DFT results

Task: estimate the r2SCAN meta-GGA result for a Si dangling bond back-bonded to three C atoms near the interface of SiO₂ on the polar (0001) and (000-1) faces of 4H-SiC (0.8 Å into the 4H-SiC from interface 1, the Si face, (0001), of 4H-SiC against SiO2, total charge 0, reaction: Si-H + H2O → Si-OH + H2) (remark: one path at one site in one model; not checked against measurements).
Answer: forward reaction barrier 1.92 eV, energy of the transition state relative to the final state 2.00 eV and reaction energy ΔE_r (E_FS − E_IS) -0.08 eV